compound, space group, case, method, remark, result
monoclinic K2Li2PbO4, "C2/m, no. 12", "neutral K vacancy, relative to the pure elements, supercell of 27 atoms", DFT-HSE06, doubtful: it includes the strain energy of another functional's geometry, ΔEf 3.5 eV
full-Heusler Sr2AuBi(110) slab, -, 8.3 Å thick layer, DFT-HSE06, -, surface energy γ 0.5 J/m²
BaMg2Zn2Ge2, R-3m, "Sb substituting for Ge, 1 in 8", r2SCAN+SOC, doubtful, energy of substitution -0.1 eV
monoclinic PdGeBi(100) slab, "C2/m, no. 12", 17.5 Å thick layer, DFT-HSE06, -, computed band-gap energy 0.0 eV